DFT results

According to DFT (r2SCAN), AuGaSn (F-43m) has a colour CIELAB (L*) of 90, a colour CIELAB (a*) of -4, a colour CIELAB (b*) of 4 and a colour CIELAB (C*) of 5.
At the r2SCAN+rVV10 level, Y2InP (R-3m) shows a colour CIELAB (L*) of 71, a colour CIELAB (a*) of -1, a colour CIELAB (b*) of 3 and a colour CIELAB (C*) of 3.
According to DFT (r2SCAN), monoclinic GePd$_2$Pt$_8$ (C2/m, no. 12) has a colour CIELAB (L*) of 87, a colour CIELAB (a*) of -1, a colour CIELAB (b*) of 4 and a colour CIELAB (C*) of 4.
At the DFT (r2SCAN) level, hexagonal Co$_2$Hf$_3$In$_3$ (P-62m, no. 189) shows a colour CIELAB (L*) of 80, a colour CIELAB (a*) of -1, a colour CIELAB (b*) of 3 and a colour CIELAB (C*) of 4.
According to DFT (r2SCAN), orthorhombic BaGa$_2$MgPt (Imm2, no. 44) has a colour CIELAB (L*) of 83, a colour CIELAB (a*) of -3, a colour CIELAB (b*) of 12 and a colour CIELAB (C*) of 12.
According to DFT (r2SCAN), hexagonal La (lanthanum metal) (P6/mmm, no. 191) has a colour CIELAB (L*) of 87, a colour CIELAB (a*) of 0.00, a colour CIELAB (b*) of -1 and a colour CIELAB (C*) of 1.
According to DFT (r2SCAN), orthorhombic GaRh$_6$Sc$_5$ (Immm, no. 71) has a colour CIELAB (L*) of 73, a colour CIELAB (a*) of 5, a colour CIELAB (b*) of 13 and a colour CIELAB (C*) of 14.
At the r2SCAN+rVV10 level, trigonal Ca$_2$LaSb$_2$ (P-3m1, no. 164) shows a colour CIELAB (L*) of 66, a colour CIELAB (a*) of -4, a colour CIELAB (b*) of 5 and a colour CIELAB (C*) of 6.
According to DFT (r2SCAN), rhombohedral Pd$_6$SiY$_2$ (R-3m, no. 166) has a colour CIELAB (L*) of 80, a colour CIELAB (a*) of -3, a colour CIELAB (b*) of 4 and a colour CIELAB (C*) of 5.
According to DFT (r2SCAN), NbMnB4 (P6/mmm) has a colour CIELAB (L*) of 78, a colour CIELAB (a*) of 1, a colour CIELAB (b*) of 6 and a colour CIELAB (C*) of 6.
According to DFT (r2SCAN), orthorhombic IrNi$_3$Si$_2$ (Pmc2$_1$, no. 26) has a colour CIELAB (L*) of 75, a colour CIELAB (a*) of -1, a colour CIELAB (b*) of 1 and a colour CIELAB (C*) of 2.
At the DFT (r2SCAN) level, YZn3Al (I4mm) shows a colour CIELAB (L*) of 75, a colour CIELAB (a*) of -1, a colour CIELAB (b*) of -2 and a colour CIELAB (C*) of 2.
According to DFT (r2SCAN), tetragonal In$_{12}$La$_3$Pd (P4/mmm, no. 123) has a colour CIELAB (L*) of 87, a colour CIELAB (a*) of 0.00, a colour CIELAB (b*) of 5 and a colour CIELAB (C*) of 5.
According to DFT (r2SCAN), orthorhombic AlC$_4$Sc$_3$ (Immm, no. 71) has a colour CIELAB (L*) of 68, a colour CIELAB (a*) of 4, a colour CIELAB (b*) of -1 and a colour CIELAB (C*) of 4.
According to DFT (r2SCAN), tetragonal Fe$_4$Ta (I4/m, no. 87) has a colour CIELAB (L*) of 78, a colour CIELAB (a*) of 0.00, a colour CIELAB (b*) of 0.00 and a colour CIELAB (C*) of 0.00.
According to DFT (r2SCAN), tetragonal Ge$_3$W$_5$ (I4/mcm, no. 140) has a colour CIELAB (L*) of 77, a colour CIELAB (a*) of 2, a colour CIELAB (b*) of -2 and a colour CIELAB (C*) of 3.
According to DFT (r2SCAN), tetragonal Ge$_2$MgNiSr (I-4m2, no. 119) has a colour CIELAB (L*) of 75, a colour CIELAB (a*) of -8, a colour CIELAB (b*) of 1 and a colour CIELAB (C*) of 8.
According to DFT (r2SCAN), LaPd4Se2 (P42/mnm) has a colour CIELAB (L*) of 75, a colour CIELAB (a*) of 1, a colour CIELAB (b*) of 6 and a colour CIELAB (C*) of 6.
At the DFT (r2SCAN) level, monoclinic PdSe$_2$Te (P2/c, no. 13) shows a colour CIELAB (L*) of 84, a colour CIELAB (a*) of -2, a colour CIELAB (b*) of 4 and a colour CIELAB (C*) of 4.
According to DFT (r2SCAN), tetragonal Cu$_9$PdRh$_2$ (P4/mmm, no. 123) has a colour CIELAB (L*) of 82, a colour CIELAB (a*) of 1, a colour CIELAB (b*) of 4 and a colour CIELAB (C*) of 4.
At the DFT (r2SCAN) level, tetragonal B$_2$Co$_2$Sr (I4/mmm, no. 139) shows a colour CIELAB (L*) of 69, a colour CIELAB (a*) of 5, a colour CIELAB (b*) of 12 and a colour CIELAB (C*) of 13.
At the DFT (r2SCAN) level, Ba2PdIn2 (C2/m) shows a colour CIELAB (L*) of 75, a colour CIELAB (a*) of 2, a colour CIELAB (b*) of 6 and a colour CIELAB (C*) of 6.
At the DFT (r2SCAN) level, orthorhombic AlBaMg$_2$ (Cmcm, no. 63) shows a colour CIELAB (L*) of 83, a colour CIELAB (a*) of -2, a colour CIELAB (b*) of -2 and a colour CIELAB (C*) of 3.
At the r2SCAN+rVV10 level, cubic La$_3$NSn (Pm-3m, no. 221) shows a colour CIELAB (L*) of 72, a colour CIELAB (a*) of -3, a colour CIELAB (b*) of 1 and a colour CIELAB (C*) of 3.
At the DFT (r2SCAN) level, monoclinic Cu$_2$Pd$_2$Pt$_3$ (C2/m, no. 12) shows a colour CIELAB (L*) of 86, a colour CIELAB (a*) of 0.00, a colour CIELAB (b*) of 4 and a colour CIELAB (C*) of 4.
According to DFT (r2SCAN), tetragonal GaMnV$_4$ (P4/mmm, no. 123) has a colour CIELAB (L*) of 79, a colour CIELAB (a*) of 0.00, a colour CIELAB (b*) of 0.00 and a colour CIELAB (C*) of 0.00.
According to DFT (r2SCAN), tetragonal AuCuZr$_2$ (P4mm, no. 99) has a colour CIELAB (L*) of 79, a colour CIELAB (a*) of 0.00, a colour CIELAB (b*) of -4 and a colour CIELAB (C*) of 4.
According to DFT (r2SCAN), cubic Be$_{13}$Mg (Fm-3c, no. 226) has a colour CIELAB (L*) of 83, a colour CIELAB (a*) of -5, a colour CIELAB (b*) of 1 and a colour CIELAB (C*) of 5.
At the DFT (r2SCAN) level, tetragonal In$_3$Mg (P4/mmm, no. 123) shows a colour CIELAB (L*) of 96, a colour CIELAB (a*) of 0.00, a colour CIELAB (b*) of 0.00 and a colour CIELAB (C*) of 0.00.
According to DFT (r2SCAN), monoclinic Al$_2$GaPd$_8$ (C2/m, no. 12) has a colour CIELAB (L*) of 81, a colour CIELAB (a*) of 0.00, a colour CIELAB (b*) of 4 and a colour CIELAB (C*) of 4.
At the DFT (r2SCAN) level, orthorhombic CoCuHf (Cmcm, no. 63) shows a colour CIELAB (L*) of 81, a colour CIELAB (a*) of -2, a colour CIELAB (b*) of -2 and a colour CIELAB (C*) of 3.
According to DFT (r2SCAN), monoclinic AlCuLa (P2$_1$/c, no. 14) has a colour CIELAB (L*) of 79, a colour CIELAB (a*) of 0.00, a colour CIELAB (b*) of 0.00 and a colour CIELAB (C*) of 0.00.